1. 4H-CSi, Sc_Si, 4H structure, k site of the Si sublattice, defect charge -1: HSE06 (remark: from a small supercell, whose images affect the defect strongly) distance from Sc to C (the 3 nearest C) 2.08 Å, stretching force constant between Sc and C (the 3 nearest C) 11.8 eV/Å², distance from Sc to C (the 4th nearest C) 2.13 Å, stretching force constant between Sc and C (the 4th nearest C) 9.8 eV/Å²